DFT results

At the DFT (r2SCAN) level, a 2D sheet of vanadium(III) oxide chloride (VOCl) (+1.2% biaxial strain in its plane) shows a maximum atom-resolved spin moment of 1.880 μ_B, a strain energy of 2.474 meV per atom and an average in-plane stress (tensile positive) of 1.808 N/m.